Calculated properties

When tetragonal Ti2CoAl3 (space group P4/mmm) is calculated with r2SCAN, the volume per atom is 14.5 Å3/atom.
We ran r2SCAN on hexagonal PaGa3 (space group P63/mmc) and found that its bulk modulus is 108 GPa.
We ran r2SCAN+rVV10 on YInTe2 (space group P63/mmc) and found that its signed distance to the hull of all other phases (positive above) is 27 meV atom⁻¹.
We ran HSE06 on cubic Y3Al3V2O12 (space group Ia-3d) (remark: the magnetic order is undecided) and found that its largest atom-resolved magnetic moment is 1.56 Bohr magnetons, its magnetic polarization J is 0.21 T and its magnetic energy difference ΔE = E_other − EFM (lowest-energy other order) is 0.0 meV per magnetic atom.